First-principles data

amorphous Si2N2O with 1.7 NH2, 3.4 OH and 3.4 NH per nm², reaction N-H* + MoOCl4 → N-MoOCl3* + HCl, 1.18 nm² cell, gas at 10 Pa by transition-state theory on HSE06-D3(BJ)//r2SCAN+rVV10 (remark: r2SCAN+rVV10 missed its lab check on sticking probabilities; a lower path may exist; its edge-sharing tetrahedra may be unusually reactive; one patch of a glass that a learned potential made; other bonds change too; the slab has a lower form; with estimated vibrations) → log10 of the site-normalized net reaction rate in s⁻¹ at 150 °C, with competing channels neglected 0.7, log10 of the site-normalized net reaction rate in s⁻¹ at 250 °C, with competing channels neglected 0.8, log10 of the site-normalized net reaction rate in s⁻¹ at 350 °C, with competing channels neglected 0.5, log10 of the site-normalized net reaction rate in s⁻¹ at 450 °C, with competing channels neglected 0.2